{"compound": "V2AlC", "space_group": "P63/mmc", "system": "Cl trapped at a vacancy of V", "method": "DFT-r2SCAN", "remark": "not checked against measurements", "log₁₀(N_vac/N_host) for a trapped Cl fraction of 0.5 at T = 100 °C": -49.2, "log₁₀(N_vac/N_host) for a trapped Cl fraction of 0.5 at T = 400 °C": -27.8, "log₁₀(N_vac/N_host) for a trapped Cl fraction of 0.5 at T = 800 °C": -17.9}
{"compound": "ZrSi2", "space_group": "Cmcm", "system": "Cl trapped at a vacancy of Si, the lowest of the inequivalent Si sites", "method": "r²SCAN+rVV10 on rescaled r²SCAN geometries", "remark": "not checked against measurements; includes the vacancy's move to another kind of site", "log₁₀(N_vac/N_host) for a trapped Cl fraction of 0.5 at T = 100 °C": -50.2, "log₁₀(N_vac/N_host) for a trapped Cl fraction of 0.5 at T = 400 °C": -27.9, "log₁₀(N_vac/N_host) for a trapped Cl fraction of 0.5 at T = 800 °C": -17.5}